Formula  Symmetry  System  observed  Method  Remark  Result
cubic MgCd$_3$Se$_4$  P$\bar{4}$3m  -  -  Boltzmann equation in r²SCAN+rVV10  -  κ$_L$,max/κ$_L$,min at room temperature (r2SCAN, BTE) 1.00; lowest principal lattice thermal conductivity at room temperature from the phonon Boltzmann equation with r2SCAN force constants 4.73 W/(m K); average frequency-normalised phonon broadening at room temperature from r2SCAN including dispersion interactions 1.9 %; average lattice thermal conductivity at room temperature from the Boltzmann transport equation with r2SCAN 4.73 W/(m K)
tetragonal LaRuSi  P4/nmm  -  -  phonons alone in r²SCAN, at 300 K  -  r2SCAN electron mean free path at room temperature, including any spin-orbit correction 3.1 nm; intrinsic (phonon-limited) resistivity ρ at room temperature 53.08 uOhm cm
Al2SbAs  I-42d  -  -  r²SCAN+rVV10  -  κ$_{ph}$,a (300 K, r2SCAN BTE) 43.19 W/(m K); κ$_{lat}$,b (300 K, BTE, r2SCAN) 43.19 W/(m K); c-axis lattice thermal conductivity at room temperature from the Boltzmann transport equation with r2SCAN 39.65 W/(m K); phonon mean free path at which the normalized cumulative κ$_L$ reaches 0.5 (BTE with r2SCAN, T = 300 K) 410.8 nm; average LTC at room temperature excluding isotope scattering, from r2SCAN Boltzmann transport calculations 42.90 W/(m K); four-phonon contribution to the total scattering rate of heat-carrying phonons at room temperature (BTE, r2SCAN) 15.0 %
monoclinic MgPdAu$_4$  C2/m  -  -  r²SCAN  -  bulk modulus B$_0$ 141 GPa
LuMgCrS4  Imma  (001) surface  -  r²SCAN  -  surface energy σ 0.7 J/m²
(101) orthorhombic CsIOF$_4$ surface  Pnma  -  -  r²SCAN+rVV10  -  surface energy σ 0.2 J/m²
perovskite GdScO$_3$  -  -  -  r²SCAN with independent particles and HSE06's gap, where absorption reaches 1 per μm  -  E(α = 1 μm⁻¹) 6.28 eV
monoclinic Sr$_2$Cu$_2$ZrS$_5$  C2/m  -  -  r²SCAN  -  shear modulus 34 GPa; tensile modulus 87 GPa
Au2SnSeS2  Cmc21  (100) surface  -  r²SCAN+rVV10  -  valence band maximum below the vacuum level 6.2 eV
stannite Cu$_2$CdSiTe$_4$  I$\bar{4}$2m  -  -  r²SCAN  -  shear modulus 24 GPa; tensile modulus 62 GPa
orthorhombic Na$_4$PbBi$_3$  Pmma  -  -  r²SCAN+rVV10  -  net magnetization 0.0 μ_B/atom
orthorhombic Mg$_4$ZnSe$_5$  Cmc2$_1$  -  -  HSE06  -  calculated smallest direct gap 3.43 eV
monoclinic Sc$_2$SnTe$_4$  C2/m  -  -  r²SCAN with the gap of HSE06, with independent particles  -  highest principal refractive index n$_{max}$ (1310 nm) 3.84
rhombohedral Zr$_2$B  R$\bar{3}$m  -  -  r²SCAN  -  formation energy from the elements -0.5 eV atom⁻¹
CuFe2Ti3(PO4)6  P1  -  -  r²SCAN+U  -  volume per atom 12 A^3/atom
half-Heusler ZrRhBi  -  -  -  HSE06  -  calculated band-gap energy 1.3 eV
orthorhombic Cu$_4$Te$_5$Se  Pmmn  -  -  r²SCAN  -  phonon-limited resistivity at room temperature along the most conductive direction (r2SCAN) 55.67 uOhm cm
(01$\bar{1}$8) rhombohedral Fe$_2$Co$_4$GaSi surface  R$\bar{3}$m  -  -  r²SCAN  -  surface energy σ 2.4 J/m²
Mg6GaGe2  Immm  -  -  GGA-PBEsol  -  shear modulus 35 GPa; tensile modulus 85 GPa
beta-ZrSi  Cmcm  -  -  isotropic Eliashberg theory in r²SCAN  -  superconducting T$_c$ within the isotropic approximation to Eliashberg theory 0.0 K
orthorhombic Na$_2$AuSb  Cmcm  -  -  r²SCAN's bands fitted to HSE06's (with spin-orbit coupling)  -  HSE06 band gap of the underlying bands, including spin–orbit coupling 0.55 eV
ZnAl2  P-3m1  -  -  anisotropic Eliashberg theory in r²SCAN  -  superconducting transition temperature from anisotropic Eliashberg theory in r2SCAN, including any correction for spin-orbit coupling 1.0 K
rubidium lanthanum sulfide RbLaS2  R-3m  -  -  r²SCAN  -  net magnetization 0.0 μ_B/atom
Ho2Mn2C3  C2/m  -  -  r²SCAN+DMFT at 600 K with a fixed double counting  with mostly assumed scattering  paramagnetic PF (DMFT, 600 K) 0.1 μW/(cm K²); paramagnetic DMFT electronic thermal conductivity at 600 K 13.9 W/(m K)
zinc-blende GaSb  F$\bar{4}$3m  -  -  r²SCAN+rVV10  -  net magnetization 0.0 μ_B/atom
ScTiGe4  Amm2  -  -  r²SCAN  -  volume per atom 17 A^3/atom
Ta2Co6B  Fm-3m  (111) surface  -  r²SCAN  -  work function 5.2 eV
TlNb12As4Te12  Cm  -  -  r²SCAN+rVV10  -  volume per atom 23 A^3/atom
(213) tetragonal MnFeGa$_2$ surface  I4/mmm  -  -  r²SCAN  -  surface energy σ 1.5 J/m²
tetragonal PbZrO$_4$  P$\bar{4}$2$_1$m  -  -  r²SCAN+rVV10  -  calculated band-gap energy 1.7 eV
cubic Ba$_6$ZrO$_8$  Fm$\bar{3}$m  -  -  HSE06  with a line 94% as strong at 285 cm⁻¹  frequency ω of the mode with the highest IR intensity at the HSE06 level 138 cm^-1
(110) c-Si surface  -  -  surface energy 1.81 J/m² (single crystal, (110) face, double cantilever beam)  r²SCAN  -  surface energy σ 1.7 J/m²